RPBE at r2SCAN's lattice gives a pair made of an As monovacancy and the H interstitial in zinc-blende GaAs (F-43m, #216) (charge 0, Cs symmetry) (remark: the cell may be too small) a length of the H–Ga bond at the defect center in a supercell of 64 lattice sites with single-k-point sampling of 1.576 Å.